DFT results

DFT (r2SCAN) run on wurtzite AlN with Mg on 16.7% of the cation sites and Hf on 16.7% of the cation sites, (0001) film at +3% biaxial strain, one quasi-random Al32Mg8Hf8N48 cell, single domain (remark: not checked against measurements) finished: stiffness tensor element c11 = 281 GPa, stiffness tensor element c12 = 114 GPa, stiffness tensor element c13 = 118 GPa, stiffness tensor element c33 = 155 GPa, stiffness tensor element c44 = 119 GPa
DFT (LDA) run on lanthanum- and aluminum-doped Pca2_1 HfO2 with the two dopants on 6.25% and 6.25% of the cation sites respectively and 3.12% of the O sites vacant for charge compensation, cell and ions relaxed to zero stress, single Hf28La2Al2O62 SQS cell, single-domain state, 1 along the long axis, 3 along P measured from the fluorite phase (remark: not checked against measurements; the polar phase is strongly distorted) finished: stiffness tensor element c11 = 336 GPa, stiffness tensor element c22 = 366 GPa, stiffness tensor element c33 = 379 GPa, stiffness tensor element c23 = 135 GPa, stiffness tensor element c13 = 117 GPa, stiffness tensor element c12 = 141 GPa